Calculated properties

Ti on Hf's site next to Y on Hf's site in monoclinic HfO2 in P21/c was studied in hybrid DFT (HSE06), where its binding energy (positive if they attract) (Ti_Hf(0) + Y_Hf(0) → Ti_Hf–Y_Hf(0)) equals 0.38 eV, its binding energy (positive if they attract) (Ti_Hf(0) + Y_Hf(-1) → Ti_Hf–Y_Hf(-1)) equals 0.19 eV, its binding energy (positive if they attract) (Ti_Hf(-1) + Y_Hf(-1) → Ti_Hf–Y_Hf(-2)) equals -0.14 eV and its binding energy (positive if they attract) (Ti_Hf(-2) + Y_Hf(-1) → Ti_Hf–Y_Hf(-3)) equals -0.37 eV.